## hexagonal La2O2S in P-3m1
r²SCAN results
cell parameter a: 4.054 Å
length of lattice vector c: 6.955 Å
mass density: 5.734 g/cm3
mean distance to the closest neighbouring atom: 2.541 Å
closest atom–atom distance: 2.415 Å
experiment: a = 4.051, c = 6.943 Å (A-type rare earth oxide), density = 5.87 g/cm³ (293 K)

## CsRbPbCd2Se4 in Cm
HSE06 results
average volume per atom: 32.9 Å³/atom

## Mg5Rh6Bi in Cmmm, (010) surface, 13.2 Å film
HSE06 results
density of states N(E) averaged over approximately EF ± 0.2 eV: 0.310 states/eV per atom

## MgTi2Sn in P4/mmm, lead dopant on a magnesium site, 12.5% Pb substitution
r²SCAN results
cell parameter a: 4.186 Å
length of lattice vector c: 4.293 Å
⟨d⟩ from the doped site to its 12 NNs: 3.013 Å
volumetric strain based on volume per atom: 0.924 %

## Fe4Pt2Pd3 in C2/m, (100) surface, 8.0 Å film
r2SCAN+rVV10 results
remark: doubtful: it includes the strain energy of another functional's geometry
surface energy σ: 2.41 J/m^2

## Sc4N2Se3 in C2/m, germanium dopant on a nitrogen site, 1 out of 6
PBEsol results
net magnetic moment of the simulation cell (spin only): 1 μ_B
maximum spin magnetic moment on a single atom: 0.254 μ_B

## Ga2GeTe(110) slab in I-42d, thickness t = 8.4 Å
HSE06 results
ionization energy: 4.98 eV

## CuV2F12, O substituting for F (site 6 of 6) in a sheet, 2.08% O
r2SCAN+rVV10 results
net magnetic moment of the simulation cell (spin only): 5 μ_B
maximum spin magnetic moment on a single atom: 1.146 μ_B

## TiRhCu(110) slab in I4mm, thickness t = 8.9 Å
vdW-DF3-opt2 results
work function: 4.75 eV

## baryte (BaSO4), (001) surface, thickness t = 7.1 Å
HSE12 results
computed band-gap energy: 7.26 eV

## RuNi2Ga3(110) slab in P4/mmm, thickness t = 8.5 Å
HISS+SOC results
density of states N(E) averaged over approximately EF ± 0.2 eV: 0.270 states/eV per atom

## Cd4Zn4Se7Te in P3m1, indium dopant on a cadmium site (site 3 of 4), 1 out of 12
vdW-DF2 results
remark: doubtful: it includes the strain energy of another functional's geometry
substitutional energy: 0.60 eV